Computed values

Q: What does optB88-vdW//rev-vdW-DF2 give for decomposition of adsorbed CH₃CH to adsorbed CH₃ and adsorbed CH on the Ru(101̄1) surface (remark: the same calculation in rev-vdW-DF2 missed its lab check)?
A: The forward barrier Ea,fwd, referenced to the adsorbed reactant is 0.92 eV.

Q: What does RPBE//rev-vdW-DF2 give for the reaction SiH2Cl2* → SiHCl2* + H* on Si-terminated CoSi2(111) precovered with 5.4 SiCl per nm² (1.12 nm² cell) (remark: the reactant is unbound in this method, so this means little)?
A: The forward barrier Ea,fwd, referenced to the adsorbed reactant is 1.02 eV.

Q: What does rev-vdW-DF2 give for the bond scission of adsorbed N₂H₄ that gives NH₂NH* and H* on iridium (211) (remark: this method missed its lab check)?
A: The forward barrier Ea,fwd, referenced to the adsorbed reactant is 0.66 eV and the transition-state energy referenced to the vapor-phase reactant is -1.42 eV.

Q: What does optB88-vdW//rev-vdW-DF2 give for the bond scission of adsorbed BCl₃ that gives BCl₂* and Cl* on rhodium (211) (remark: the same calculation in rev-vdW-DF2 missed its lab check)?
A: The forward barrier Ea,fwd, referenced to the adsorbed reactant is 0.06 eV and the transition-state energy referenced to the vapor-phase reactant is -1.67 eV.

Task: estimate the r²SCAN+rVV10//rev-vdW-DF2 result for the bond scission of adsorbed CH₂CHCC that gives CHCHCC* and H* on molybdenum (321) (remark: the same calculation in rev-vdW-DF2 missed its lab check).
Answer: forward barrier Ea,fwd, referenced to the adsorbed reactant 0.59 eV

Task: estimate the optB88-vdW//rev-vdW-DF2 result for the reaction Al(C2H5)3* → Al(C2H5)2* + C2H5* on Al/Ni-terminated NiAl(110) precovered with 6.4 CO per nm² (0.94 nm² cell) (remark: the same calculation in rev-vdW-DF2 missed its lab check on clean surfaces' barriers; the saddle has no imaginary mode on a rigid slab).
Answer: forward barrier Ea,fwd, referenced to the adsorbed reactant 0.41 eV and transition-state energy referenced to the vapor-phase reactant -0.59 eV

Q: What does RPBE//rev-vdW-DF2 give for the reaction Cu(C2H4)* → Cu* + C2H4* on Al-terminated θ-CuAl2(001)?
A: The forward barrier Ea,fwd, referenced to the adsorbed reactant is 0.28 eV.

Q: What does RPBE//rev-vdW-DF2 give for the reaction Ti(N(CH3)2)* → Ti(CH3NCH2)* + H* on Al-terminated γ-TiAl(110) (remark: the barrier may be too low, as DFT didn't follow the whole path)?
A: The forward barrier Ea,fwd, referenced to the adsorbed reactant is 0.64 eV.

Q: What does optB88-vdW//rev-vdW-DF2 give for the reaction SiCl2N(CH3)2* → N(CH3)2* + SiCl2* on Si/Ti-terminated C54-TiSi2(131) (axes a < b < c) (remark: the same calculation in rev-vdW-DF2 missed its lab check)?
A: The forward barrier Ea,fwd, referenced to the adsorbed reactant is 1.00 eV.

Q: What does rev-vdW-DF2 give for the reaction CCN* → C2* + N* on Si-terminated TaSi2(10-12) (remark: this method missed its lab check; the surface itself rearranges)?
A: The forward barrier Ea,fwd, referenced to the adsorbed reactant is 1.18 eV.

Q: What does RPBE//rev-vdW-DF2 give for decomposition of adsorbed SiCl₃CH₃ to adsorbed CH₃ and adsorbed SiCl₃ on the Ni(111) surface (remark: the path may rise further; only an estimate, as no saddle converged; further bonds break past the saddle; the reactant is unbound in this method, so this means little)?
A: The forward barrier Ea,fwd, referenced to the adsorbed reactant is 0.78 eV.

Task: estimate the RPBE//rev-vdW-DF2 result for the reaction Mo(NH2)Cp2* → Mo(NH2)(Cp)* + (Cp)* on Mo/N-terminated β-Mo2N(001).
Answer: forward barrier Ea,fwd, referenced to the adsorbed reactant 0.73 eV

Q: What does rev-vdW-DF2 give for the elementary step CNH* + * → CN* + H* on Al₃Ta(110) with Al termination (remark: this method missed its lab check)?
A: The forward barrier Ea,fwd, referenced to the adsorbed reactant is 1.04 eV.

Task: estimate the optB88-vdW//rev-vdW-DF2 result for Ta(NH₂)Cl₄* → Ta(HCl)(NH)Cl₃* on the N-terminated ε-TaN(101̄1) surface (remark: the same calculation in rev-vdW-DF2 missed its lab check; a bond is so stretched that an adsorbate may be little more than its pieces; the barrier may be far too high, as the path may not begin at the reactant's lowest pose).
Answer: forward barrier Ea,fwd, referenced to the adsorbed reactant 1.66 eV

Task: estimate the optB88-vdW//rev-vdW-DF2 result for HCO(a) → CO(a) + H(a) on the Si-terminated (112) face of the tetragonal polymorph of MoSi₂ (remark: the same calculation in rev-vdW-DF2 missed its lab check).
Answer: forward barrier Ea,fwd, referenced to the adsorbed reactant 1.13 eV

Q: What does optB88-vdW//rev-vdW-DF2 give for Al(Me-amd)I* → Al(Me-amd)* + I* on the Al/Sc-terminated Al₃Sc(111) surface (Me-amd: N,N'-dimethylacetamidinate) (remark: the same calculation in rev-vdW-DF2 missed its lab check)?
A: The forward barrier Ea,fwd, referenced to the adsorbed reactant is 0.17 eV.

Task: estimate the optB88-vdW//rev-vdW-DF2 result for the reaction TiHCpCl2* → TiCpCl2* + H* on Al-terminated Al3Ti(110) (remark: the same calculation in rev-vdW-DF2 missed its lab check).
Answer: forward barrier Ea,fwd, referenced to the adsorbed reactant 0.55 eV

Task: estimate the rev-vdW-DF2 result for decomposition of adsorbed CH₂OH to adsorbed CH₂ and adsorbed OH on the Cu(111) surface (remark: this method missed its lab check).
Answer: forward barrier Ea,fwd, referenced to the adsorbed reactant 0.97 eV

Q: What does RPBE//rev-vdW-DF2 give for Ni(CO)₂(ads) → Ni(CO)(ads) + CO(ads) on NiSi(010) (Ni–Si termination, axis order b < a < c)?
A: The forward barrier Ea,fwd, referenced to the adsorbed reactant is 0.02 eV.

Q: What does r²SCAN+rVV10//rev-vdW-DF2 give for the elementary step NbCl₅* + * → NbCl₄* + Cl* on NbSi₂(101̄2) with Si termination (remark: the same calculation in rev-vdW-DF2 missed its lab check; the surface itself rearranges; it probably has a faster way to split)?
A: The forward barrier Ea,fwd, referenced to the adsorbed reactant is 0.08 eV and the transition-state energy referenced to the vapor-phase reactant is -2.57 eV.

Task: estimate the rev-vdW-DF2 result for the surface reaction SiH₂N(C(CH₃)(NCH₃))(CH₃)(ads) → Me-amd(ads) + SiH₂(ads) on RhSi(011) (MnP structure, Si termination, b < a < c) (Me-amd: N,N'-dimethylacetamidinate) (remark: this method missed its lab check).
Answer: forward barrier Ea,fwd, referenced to the adsorbed reactant 0.52 eV

Q: What does RPBE//rev-vdW-DF2 give for the cyclo[CH(SiH₃)CHCHCHCH](a) → Cp(a) + SiH₃(a) step on a NiSi₂(111) slab with Si termination?
A: The forward barrier Ea,fwd, referenced to the adsorbed reactant is 1.31 eV and the transition-state energy referenced to the vapor-phase reactant is 1.10 eV.

Task: estimate the rev-vdW-DF2 result for the TiNBr₂(a) → TiBr₂(a) + N(a) step on the TiN(100) slab with a terminating layer of N and Ti atoms (remark: this method missed its lab check).
Answer: forward barrier Ea,fwd, referenced to the adsorbed reactant 2.86 eV

Task: estimate the r²SCAN+rVV10//rev-vdW-DF2 result for the reaction AlH3(N(CH3)3)* → AlH2(N(CH3)3)* + H* on Al/Co-terminated CoAl(110) (remark: the same calculation in rev-vdW-DF2 missed its lab check; it probably has a faster way to split; the slab's lower magnetic state isn't used).
Answer: forward barrier Ea,fwd, referenced to the adsorbed reactant 0.05 eV and transition-state energy referenced to the vapor-phase reactant -3.87 eV